Computed values

formula  space group  functional  result
monoclinic K3ScCr2S6  C2/m  r2SCAN  magnetisation 0.27 T
tetragonal LaMg2AuIn  I4mm  r2SCAN  states at the Fermi level per eV per atom of its element (La 5d) 1.51; states at the Fermi level per eV per atom of its element (La 4f) 0.14; states at the Fermi level per eV per atom of its element (Au 5d) 0.088; states at the Fermi level per eV per atom of its element (In 5s) 0.044; states at the Fermi level per eV per atom of its element (In 5p) 1.25
Na2LiIrH6  P-3m1  r2SCAN  electron density of states mass 1.3 m_e; effective density of conduction states at 300 K 3.8e+19 per cm³; distance to the next conduction band 1.35 eV; hole mass 13 m_e; hole density of states mass 27 m_e; effective density of valence states at 300 K 3.6e+21 per cm³
Ta6O13  C2/m  r2SCAN  states at the Fermi level 0.31 per eV per atom
EuSiF6  R-3m  r2SCAN shifted to the HSE06 gap  refractive index at long wavelengths 1.49; electronic permittivity 2.22; refractive index at 589 nm 1.50; birefringence at long wavelengths 0.017; birefringence at 589 nm 0.017; Abbe number 70
monoclinic CaZnAs  C2/m  r2SCAN  distance to the next valence band 0.73 eV
tetragonal Sr2Pt4CuP3  P-4m2  r2SCAN  mean Bader charge (Sr) 1.42 e; mean Bader charge (Pt) -0.62 e; mean Bader charge (Cu) 0.19 e; mean Bader charge (P) -0.18 e
rhombohedral BaPtAl4Ge2  R-3m  r2SCAN  unscreened plasma energy of free electrons 3.84 eV; least unscreened plasma energy over polarisations 3.30 eV; lowest plasmon 13.01 eV; sunlight absorbed by an opaque piece 52 %; daylight through a 10 nm film 28 %; width of hyperbolic range 0.00 eV
rhombohedral YHIBr  R3m  r2SCAN+rVV10 shifted to the HSE06 gap  onset of direct absorption at 1 per μm 4.27 eV; calculated onset above band gap 0.25 eV; onset of direct absorption at 10 per μm 4.34 eV; direct absorption at 589 nm 0.00 per μm; efficiency of an ideal solar cell 0.5 μm thick by direct absorption 0.0 %
tetragonal Ba2Au4In2Al  I4/mmm  r2SCAN  field gradient Vzz (Ba) 1.12 ×10²¹ V/m²; field gradient's asymmetry (Ba) 0.00; quadrupole coupling size (Ba) 6.41 MHz; highest NQR line (Ba) 3.20 MHz; field gradient Vzz (In) 0.14 ×10²¹ V/m²; field gradient's asymmetry (In) 0.00
rhombohedral Ti3Rh4Au  R-3m  r2SCAN  permittivity at 633 nm (ε1) 13; permittivity at 633 nm (ε2) 21
Sr3GeO  Imma  r2SCAN+rVV10  nearest neighbours (Sr–O) 2.53 Å; nearest neighbours (Sr–Ge) 3.16 Å